DFT results

Crystal; Symmetry; Case; Method; Result; measured
D024 Pt3Hf (0001); P63/mmc; sites: 2; the study of adsorption in the RPA (on RPBE's orbitals and structures); RPA energy of atop CO relative to its most stable non-atop site -0.08 eV; -
In2Ca3O6; Pmc21; -; DFT-r2SCAN; "ε_STH − ε_VBM 1.76 eV; E_ST(h⁺) 0.724 eV"; -
B2 CoTi; Pm-3m; -; OFR2; "calculated density 6.67 g/cm3; density of states at the Fermi level 0.66 per eV per atom"; -
CaFe2O4-type Al2MgO4; -; -; DFT-r2SCAN; compression modulus 216 GPa; bulk modulus = 213 GPa (calcium ferrite type, pressure derivative fixed to 4)